Simulation summary

BF₃ on fluorinated monoclinic HfO₂(1̄11) with 18.3 F/nm², coverage 0.76 × 10¹⁴ cm⁻², molecular state by ωB97M-V//r²SCAN+rVV10 (remark: not checked against measurements; the surface is metastable, as it has a lower form; a bond of the surface opens) -> ΔE_ads (negative means binding) -0.63 eV
PH₃ adsorption complex on clean Cu(111), coverage 1.14 × 10¹⁴ cm⁻², molecular state by r²SCAN+rVV10 (remark: this method missed its lab check) -> ΔE_ads (negative means binding) -0.97 eV
TiCl₄ adsorbed at the bare (111) facet of Cu₂O, coverage 0.81 × 10¹⁴ cm⁻², molecular state by RPBE-D3//r²SCAN+rVV10 (remark: not checked against measurements; distant slab atoms move, so it may depend on the cell's size; the surface is metastable, as it has a lower form) -> ΔE_ads (negative means binding) -2.66 eV
NH₃ on Si-terminated RhSi(011) in the MnP structure, indexed with b < a < c by RPBE//rev-vdW-DF2 (remark: the same calculation in rev-vdW-DF2 missed its lab check) -> binding energy to the surface (negative if bound) -0.73 eV